Computed values

A neutral hafnium monovacancy in BaHfAs2 (#194) (32 atoms per supercell, pure elements as reference) was studied in MACE-MPA-0 (machine-learned potential), where its defect formation enthalpy ΔH_f equals 5.09 eV.
A neutral tungsten antisite on the manganese site in NbWMn4 (#216) (24 atoms per supercell, pure elements as reference) was studied in PBEsol, where its defect formation enthalpy ΔH_f equals 1.04 eV.
Within LDA, a neutral phosphorus antisite on the gallium site (site 7 of 7) in Ga7P2As4Sb (#8) (42 atoms per supercell, pure elements as reference) (remark: doubtful: it includes the strain energy of another functional's geometry) is found to have a defect formation enthalpy ΔH_f of 2.34 eV.
Within r²SCAN+rVV10, a neutral Mo-on-Co antisite (site 3 of 4) in TaNb2MoCo12 (I4mm) (32-atom cell, from the pure elements) is found to have a defect formation enthalpy ΔH_f of 1.09 eV.
A neutral gallium monovacancy (site 1 of 3) in InGa3P3As (#160) (32 atoms per supercell, pure elements as reference) was studied in PBEsol (remark: doubtful), where its defect formation enthalpy ΔH_f equals 1.99 eV.
Within r²SCAN, the neutral niobium self-interstitial in LiBa5Nb4O15 (#166) (25 atoms per supercell, pure elements as reference) is found to have a defect formation enthalpy ΔH_f of 3.56 eV.
Within HSE06, a neutral calcium antisite on the lanthanum site in CaLaY2Ru (#123) (30 atoms per supercell, pure elements as reference) (remark: doubtful: it includes the strain energy of another functional's geometry) is found to have a defect formation enthalpy ΔH_f of 0.28 eV.
Within HSE06, a neutral magnesium monovacancy (next to 12 Mg) in Mg14NbGa (#187) (32 atoms per supercell, pure elements as reference) (remark: doubtful: it includes the strain energy of another functional's geometry) is found to have a defect formation enthalpy ΔH_f of 0.52 eV.
Within PET-OMat-S (machine-learned potential), a neutral molybdenum monovacancy (next to 2 Mo and 6 Nb) in Nb3Mo5 (#229) (supercell of 32 atoms, under niobium-rich conditions) is found to have a defect formation enthalpy ΔH_f of 2.89 eV.
A neutral Ga vacancy in CaPd4Ga2Al (R-3m) (32-atom cell, from the pure elements) was studied in r²SCAN (remark: doubtful), where its defect formation enthalpy ΔH_f equals 2.07 eV.
Neutral hydrogen in an interstitial position in rock-salt CeO (supercell of 32 atoms, under cerium-rich conditions) was studied in SevenNet-l3i5 (machine-learned potential), where its defect formation enthalpy ΔH_f equals 0.42 eV.
A neutral Ga vacancy (site 2 of 5) in Ga5Al3P2As6 (Pm) (32-atom cell, from the pure elements) was studied in vdW-DF-cx (remark: doubtful: it includes the strain energy of another functional's geometry), where its defect formation enthalpy ΔH_f equals 3.13 eV.
A neutral Fe vacancy in FeCoAl2 (P4/mmm) (under +2.25% of biaxial strain in the (001) plane, 32-atom cell, from the pure elements) was studied in PBEsol, where its defect formation enthalpy ΔH_f equals 1.20 eV.
Within HSE06, a neutral W vacancy (next to 6 S) in W3MoS6Se2 (P-6m2) (36-atom cell, from the pure elements) (remark: doubtful: it includes the strain energy of another functional's geometry) is found to have a defect formation enthalpy ΔH_f of 6.46 eV.
Within PBEsol, a neutral tantalum monovacancy (site 2 of 3) in Ta3Mo (#139) (supercell of 32 atoms, under molybdenum-rich conditions) is found to have a defect formation enthalpy ΔH_f of 3.72 eV.
Within r²SCAN, a neutral oxygen monovacancy (site 2 of 3) in Sr2CoReO6 (#14) (40 atoms per supercell, pure elements as reference) (remark: not the ground state; doubtful) is found to have a defect formation enthalpy ΔH_f of 4.73 eV.
A neutral iodine monovacancy (site 2 of 2) in Cs2NbClI5 (#107) (36 atoms per supercell, pure elements as reference) was studied in mBEEF (remark: doubtful: it includes the strain energy of another functional's geometry), where its defect formation enthalpy ΔH_f equals 1.51 eV.
A neutral nickel monovacancy (site 2 of 5) in Ni8Ge3Si (#44) (36 atoms per supercell, pure elements as reference) was studied in MACE-MPA-0 (machine-learned potential), where its defect formation enthalpy ΔH_f equals 0.37 eV.
A neutral Ga vacancy (next to 8 Ga and 4 Hf) in HfZrGa6 (P4/mmm) (32-atom cell, from the pure elements) was studied in PET-OMAD-S (machine-learned potential), where its defect formation enthalpy ΔH_f equals 0.41 eV.
Within r²SCAN+rVV10, a neutral aluminum monovacancy (next to 10 Al and 2 Mn) in MnAl5 (#189) (supercell of 36 atoms, under manganese-rich conditions) (remark: doubtful: the cell isn't fully relaxed) is found to have a defect formation enthalpy ΔH_f of 0.13 eV.
Within SG4, a neutral selenium monovacancy in Zr3Se2Te4 (#164) (36 atoms per supercell, pure elements as reference) (remark: doubtful: it includes the strain energy of another functional's geometry) is found to have a defect formation enthalpy ΔH_f of 3.27 eV.
Within N12, a neutral arsenic monovacancy (site 3 of 4) in In2PAs (#8) (32 atoms per supercell, pure elements as reference) (remark: doubtful: it includes the strain energy of another functional's geometry) is found to have a defect formation enthalpy ΔH_f of 2.72 eV.
Within SOGGA, a neutral Hg vacancy (next to 1 As and 1 Cl) in Hg2AsCl2 (C2/m) (40-atom cell, from the pure elements) (remark: doubtful: it includes the strain energy of another functional's geometry) is found to have a defect formation enthalpy ΔH_f of 2.90 eV.
Within r²SCAN, a neutral bismuth monovacancy in Ca4PtBiO (#107) (35 atoms per supercell, pure elements as reference) is found to have a defect formation enthalpy ΔH_f of 3.13 eV.
A neutral silver monovacancy (site 1 of 4) in Ag9Zn2Al (#123) (24 atoms per supercell, pure elements as reference) was studied in PBEsol, where its defect formation enthalpy ΔH_f equals 0.81 eV.
A neutral antimony monovacancy in FrNa2SbS4 (#121) (32 atoms per supercell, pure elements as reference) was studied in PBEsol (remark: doubtful), where its defect formation enthalpy ΔH_f equals 6.74 eV.
A neutral Pb interstitial in Pb4S2SeTe (C2) (32-atom cell, from the pure elements) was studied in LDA (remark: doubtful: it includes the strain energy of another functional's geometry), where its defect formation enthalpy ΔH_f equals 1.18 eV.
A neutral B vacancy (site 2 of 2) in Al3B2As5 (R3m) (70-atom cell, from the pure elements) was studied in PBEsol (remark: doubtful: the cells may differ in a second way, such as a distortion that only some of them made, so their differences needn't come from the stated change), where its defect formation enthalpy ΔH_f equals 0.56 eV.
A neutral Sn interstitial in InAuNiSn (P3m1) (36-atom cell, from the pure elements) was studied in HSE06 (remark: doubtful: it includes the strain energy of another functional's geometry), where its defect formation enthalpy ΔH_f equals 1.00 eV.
A neutral tellurium monovacancy in Sc4C2SbTe (#187) (32 atoms per supercell, pure elements as reference) was studied in PBEsol, where its defect formation enthalpy ΔH_f equals 2.20 eV.
Within PBEsol, a neutral carbon monovacancy in SrHfB2C2 (#164) (24 atoms per supercell, pure elements as reference) is found to have a defect formation enthalpy ΔH_f of 3.10 eV.
Within PET-OMat-S (machine-learned potential), a neutral mercury monovacancy (site 1 of 7) in Hg7Se3Te4 (#8) (42 atoms per supercell, pure elements as reference) is found to have a defect formation enthalpy ΔH_f of 1.47 eV.